Simulation summary

[HSE12s] ZrNbSe3Te (Pm), -3% biaxial strain in the (001) plane: average DOS within approximately ±0.4 eV of the Fermi level = 0.389 states/eV per atom
[PBEsol] Pd2Ni (I4/mmm, #139), spins antiparallel between neighbouring (001) planes: average DOS within approximately ±0.4 eV of the Fermi level = 1.568 states/eV per atom, maximum site-projected spin moment = 0.838 μB, total energy relative to the FM-initialised calculation = 26.71 meV per Ni atom
[r2SCAN] ScAg2BiS4 (P2/m, #10): calculated electronic band gap = 1.10 eV
[r2SCAN+rVV10] ordered W0.5Mo0.5Se0.25Te1.75 (P3m1, #156), under uniaxial strain of +2% in the [1-100] direction, other dimensions fixed: directionally averaged hole effective mass (harmonic mean) = 1.319 m₀, strain energy E_s = 4.041 meV atom⁻¹, uniaxial stress σ (positive in tension) = 2.621 GPa
[r2SCAN+D3(BJ)] V3TeSe5 (Cm, #8), fixed Ta3TeSe5 cell: net spin moment = 0.37 μB per atom
[HSE06] CN (Pnnm, #58), under 16 GPa (remark: doubtful: the k-points may have missed a band edge, or a crossing of bands): m_e* = 1.03 m₀
[B1WC] PdS2Br6 (P-1, #2), under 8 GPa: calculated E_g^dir = 1.740 eV
[HSE12s] Zr4NiSi4 (C2/m, #12): calculated electronic band gap = 0.00 eV